Calculated properties

WVZr (space group Imma); GGA-PBE; rigidity modulus: 51 GPa; modulus of elasticity: 139 GPa
PdNiTi2 (space group Pmm2); r²SCAN; V/N: 14.5 A^3/atom
LaCsO2 (space group P63/mmc); r2SCAN+rVV10; E_f: -2.87 eV per atom
Cs2PdI2Br4 (space group I4/mmm); r2SCAN+rVV10, under hydrostatic pressure; bulk modulus under hydrostatic pressure: 15 GPa
Al5CuMn (space group Cmc21); r²SCAN; E_f: -0.12 eV per atom
RhCoO4 (space group P2/m); r²SCAN; site magnetic moment (max.): 0.54 μ_B; μ_0M_s: 0.37 T; absolute value of the spin polarization at EF: 11 %; energy of the lowest non-ferromagnetic order relative to the ferromagnetic state: 9 meV per magnetic atom
NiCaSi2 (space group Cmcm); GGA-PBE; net spin moment: 0.00 μB/atom
Ru2TiSc (space group Fm-3m); r²SCAN; E_f: -0.70 eV per atom
Zn4NdSbAs3 (space group R3m); r²SCAN; E_f: -0.52 eV per atom
Fe2CuNaS4 (space group P-1); r²SCAN; ρ_calc: 3.35 g/cm³; energy relative to the most stable decomposition products: 71 meV per atom; atomization energy per atom: 3.92 eV per atom
CrVN2 (space group P-6m2); GGA-PBE; V/N: 8.3 A^3/atom
Al3PSe3 (space group Cc); r²SCAN; electronic contribution to the dielectric constant from r2SCAN: 6.00
OsW (space group Cmcm); GGA-PBE; V/N: 15.5 A^3/atom
Bi4BaK (space group F-43m); r²SCAN; E_f: -0.54 eV per atom
TaThLaO6 (space group Cmc21); r²SCAN; ρ_calc: 8.41 g/cm³; energy relative to the most stable decomposition products: 18 meV per atom; atomization energy per atom: 7.60 eV per atom
WON (space group P21/c); r²SCAN; E_f: -1.22 eV per atom
Mo2VC2 (space group Cm); r²SCAN; ρ_calc: 7.95 g/cm³; energy relative to the most stable decomposition products: 52 meV per atom; atomization energy per atom: 6.51 eV per atom; DOS at the Fermi level: 0.45 per eV per atom
CoBa2F6 (space group Fm-3m); PBEsol+U+V; d-state share of the valence band edge calculated with PBEsol+U+V: 32 %; mean linear-response U: 6.78 eV; linear-response inter-site V averaged over the ligands: 1.32 eV
VFeLa2O6 (space group P21/c); r2SCAN+U; site magnetic moment (max.): 3.95 μ_B; μ_0M_s: 0.29 T; energy of the lowest non-ferromagnetic order relative to the ferromagnetic state: -59 meV per magnetic atom
CoPd2Se4 (space group C2/m); r²SCAN; V/N: 18.3 A^3/atom
HfLi2F6 (space group P-31m); HSE; calculated VBM–CBM gap: 9.91 eV
Pt6IrRh2B (space group R3m); r²SCAN; net spin moment: 0.00 μB/atom
NiRb2P2 (space group Ibam); r²SCAN; E_f: -0.33 eV per atom
BaMn(CO3)F2 (space group P63/m); r2SCAN+rVV10; net spin moment: 0.00 μB/atom